Simulation summary

1. Ga7Te10 (R32), Cr substituting for Te (site 5 of 5), 1 in 20: DFT-r2SCAN net spin magnetisation per cell 4 μ_B, maximum site-projected spin moment 4.028 μ_B
2. molybdenum iron boride (P4/mbm, no. 127), Ga dopant on a B site (GaB), 1 out of 12: DFT-PBEsol substitution energy E_sub 2.71 eV